Simulation summary

Q: What does r2SCAN give for SrCuTiS3 (strontium copper titanium sulfide) [Cmcm, orthorhombic]?
A: The heat of formation is -1.56 eV per atom.

Task: estimate the r2SCAN result for Mg3Mn2N4 [Pmmn].
Answer: heat of formation -0.80 eV per atom

Q: What does r2SCAN+rVV10 give for KGa2SbSe2 [P-4m2, tetragonal]?
A: The heat of formation is -0.72 eV per atom.

Task: estimate the r2SCAN+U result for O1-CoO2 [P-3m1, trigonal].
Answer: heat of formation -0.83 eV per atom

Task: estimate the r2SCAN+rVV10 result for Ag3GaI4 (silver gallium iodide) [P2, monoclinic].
Answer: heat of formation -0.31 eV per atom

Q: What does r2SCAN give for Mn6IrGe (manganese iridium germanide) [Fm-3m, cubic]?
A: The heat of formation is -0.21 eV per atom.

Q: What does r2SCAN+rVV10 give for RuSnSi2As5 [P-1, triclinic]?
A: The heat of formation is -0.09 eV per atom.

Q: What does r2SCAN+rVV10 give for Mg3TiSe5 [P21/m]?
A: The heat of formation is -1.37 eV per atom.

Q: What does r2SCAN+U give for AlV3O6 (aluminum vanadium oxide) [Ia-3, cubic]?
A: The heat of formation is -2.72 eV per atom.

Q: What does r2SCAN+rVV10 give for BiRhRuO6 (bismuth rhodium ruthenium oxide) [P21/m, monoclinic]?
A: The heat of formation is -1.13 eV per atom.

Q: What does r2SCAN give for Ba3LaNb3O12 (barium lanthanum niobium oxide) [P-1, triclinic]?
A: The heat of formation is -3.27 eV per atom.

Q: What does r2SCAN give for CoIrP (cobalt iridium phosphide) [Pnma, orthorhombic]?
A: The heat of formation is -0.33 eV per atom.

Q: What does r2SCAN give for LaCu3O6 (lanthanum copper oxide) [C2/c, monoclinic]?
A: The heat of formation is -1.40 eV per atom.

Q: What does r2SCAN+rVV10 give for GaMo3N5 [P21/m]?
A: The heat of formation is -0.54 eV per atom.

Q: What does r2SCAN give for PtAu2ZrO5 (platinum gold zirconium oxide) [Pm, monoclinic]?
A: The heat of formation is -1.31 eV per atom.

Task: estimate the r2SCAN result for Zr2Mo2Si [P-1].
Answer: heat of formation -0.42 eV per atom

Q: What does r2SCAN+rVV10 give for Sc2Te2Se [C2/c, monoclinic]?
A: The heat of formation is -1.60 eV per atom.

Task: estimate the r2SCAN+rVV10 result for La2CoTiS5 (lanthanum cobalt titanium sulfide) [Pnnm, orthorhombic].
Answer: heat of formation -1.90 eV per atom

Task: estimate the HSE06 result for ZrRuO4 (zirconium ruthenium oxide) [I41md, tetragonal].
Answer: heat of formation -2.24 eV per atom

Task: estimate the r2SCAN result for In2SiO3 [P1].
Answer: heat of formation -1.99 eV per atom

Task: estimate the r2SCAN+rVV10 result for Cu2SnO5 (copper tin oxide) [P1, triclinic].
Answer: heat of formation -1.03 eV per atom

Task: estimate the r2SCAN result for IrCuSi2 (iridium copper silicide) [Pmc21, orthorhombic].
Answer: heat of formation -0.32 eV per atom

Q: What does r2SCAN+rVV10 give for Mn3CoP3 (manganese cobalt phosphide) [C2/m, monoclinic]?
A: The heat of formation is -0.59 eV per atom.

Task: estimate the r2SCAN result for Ta2Mn3Si (tantalum manganese silicide) [P63/mmc, hexagonal].
Answer: heat of formation -0.35 eV per atom